Simulation summary

* monoclinic Cu3Ni2Y2 (C2/m): DFT (r2SCAN) plasma frequency 3.98 eV, rms Fermi velocity 4.37 ×10⁵ m/s, resistivity times mean free path 14.5 ×10⁻¹⁶ Ω m², lowest plasma frequency 2.69 eV, highest plasma frequency 4.60 eV, resistivity times mean free path along best axis 11.1 ×10⁻¹⁶ Ω m²
* K2BiWO4(PO4) (Ibca): hybrid DFT (HSE06) calculated least direct gap 5.47 eV, calculated band gap with spin-orbit coupling 4.73 eV, calculated least direct gap with spin-orbit coupling 4.81 eV